First-principles data

HgAu₂SiSTe₃ (Cm, No. 8) | r2SCAN | ΔE_f: -0.1 eV/atom
Sn7Si9 (Pmm2), In substituting for Sn (site 6 of 7), 1 in 14 | PBEsol | energy of substitution: 0.2 eV
HfPtPd2 (I4/mmm) | LDA | electronic density of states near the Fermi level (within about 0.2 eV): 0.416 states/eV per atom | Fermi velocity averaged over the Fermi surface: 4.406 10⁵ m/s
CuRhTi₆(100) surface (I4/mmm, No. 139), film 8.5 angstroms in thickness | r2SCAN | electronic density of states near the Fermi level (within about 0.2 eV): 1.226 states/eV per atom